Simulation summary

Formula & Space group & Method & Bulk modulus [GPa] \\
\hline
In4As3Bi & Amm2, orthorhombic & PET-OMAD-S (machine-learned potential) & 46 \\
TaNbRu3Co3 & P4mm, tetragonal & SevenNet-0 (machine-learned potential) & 227 \\